Simulation summary

RPBE//rev-vdW-DF2 predicts that AlH<sub>3</sub>Cl* → AlH<sub>3</sub>* + Cl* on Al/Rh-terminated RhAl(110) has an activation barrier from the adsorbed reactant of 0.62 eV.

r2SCAN+rVV10//rev-vdW-DF2 predicts that O abstraction from CH<sub>2</sub>C(CH<sub>2</sub>)CH<sub>2</sub>O* by the Ru(10-11) surface to give tmm* + O* (tmm: trimethylenemethane) (remark: the same calculation in rev-vdW-DF2 missed its lab check) has an activation barrier from the adsorbed reactant of 0.73 eV.